Computed values

compound; symmetry; method; ε1 at 633 nm; imaginary relative permittivity (2nk) at 633 nm
Mg4Zn; I4/m; r²SCAN; -33; 11